First-principles data

Q: What does PBEsol ΔSCF on r²SCAN+rVV10 geometries give for a C atom (in a molecule with no bond to the surface; bonded to 2 H, O and C; C-O 1.44 Å, C-C 1.51 Å) of intact adsorbed (3-aminopropyl)triethoxysilane on SiO<sub>2</sub> (amorphous, 4.1 surface OH per nm²) (surface coverage 0.69 nm⁻²) (remark: its lab check passed, but had no case like this; one small patch, and a learned potential made the glass; the surface is metastable, as it has a lower form)?
A: The C 1s binding energy (referenced to the vacuum level of the adsorbate-free surface, calibrated to one measured line) is 291.82 eV.